Task: estimate the HSE06 hybrid DFT result for the (001) surface of monoclinic Nb$_8$V$_2$Mo (space group C2/m) (slab thickness = 10.6 Å).
Answer: density of states within about 0.2 eV of the Fermi level 0.949 states/eV per atom

Q: What does DFT (PBEsol) give for a (001) film of Fe2PdNi6 (about 7 Å thick (on the ordered crystal's own axes), with Pt for the outermost Ni)?
A: The density of states within about 0.2 eV of the Fermi level is 1.092 states/eV per atom, the spin polarisation near the Fermi level is -66.85 % and the largest spin moment on one atom is 2.959 μB.

Q: What does HSE06 hybrid DFT give for the (110) surface of monoclinic AuSn$_4$Sb (space group C2/c) (slab thickness = 11.4 Å)?
A: The density of states within about 0.2 eV of the Fermi level is 0.368 states/eV per atom.

Task: estimate the rVV10 result for the (100) surface of tetragonal LaRhPdP$_2$ (space group P4/nmm) (slab thickness = 6.3 Å).
Answer: density of states within about 0.2 eV of the Fermi level 0.642 states/eV per atom

Task: estimate the DFT (PBEsol) result for D019 WIr$_3$.
Answer: density of states within about 0.2 eV of the Fermi level 0.520 states/eV per atom

Task: estimate the DFT (PBEsol) result for a film with its surfaces parallel to the (001) planes of Y$_3$Ag$_8$ (slab thickness ca. 11 Å, Miller indices {210} in the underlying cubic lattice, Au substitution at the outermost Ag positions).
Answer: density of states within about 0.2 eV of the Fermi level 0.607 states/eV per atom

Q: What does HSE06 hybrid DFT give for the (100) surface of orthorhombic CaRuGa$_2$ (space group Pnma) (slab thickness = 3.7 Å)?
A: The density of states within about 0.2 eV of the Fermi level is 0.598 states/eV per atom.

Q: What does DFT (PBEsol) give for the (010) surface of monoclinic LaCrOSe$_2$ (space group C2/m) (slab thickness = 3.9 Å)?
A: The density of states within about 0.2 eV of the Fermi level is 0.400 states/eV per atom, the spin polarisation near the Fermi level is 100 % and the largest spin moment on one atom is 2.492 μB.

Q: What does HISS give for tetragonal Hf$_4$ZrC$_5$ (space group I4/m)?
A: The density of states within about 0.2 eV of the Fermi level is 0.087 states/eV per atom.

Q: What does DFT (PBEsol) give for the (001) surface of monoclinic Ta$_2$Pd$_4$Au$_3$ (space group C2/m) (slab thickness = 16.3 Å)?
A: The density of states within about 0.2 eV of the Fermi level is 0.476 states/eV per atom.

Q: What does r²SCAN+SOC give for the (110) surface of tetragonal Y$_2$CuGa (space group P4/mmm) (slab thickness = 9.7 Å)?
A: The density of states within about 0.2 eV of the Fermi level is 0.691 states/eV per atom.

Q: What does DFT-LDA give for the (001) surface of monoclinic Y$_2$Zr$_2$N$_3$ (space group C2/m) (slab thickness = 5.5 Å)?
A: The density of states within about 0.2 eV of the Fermi level is 1.002 states/eV per atom.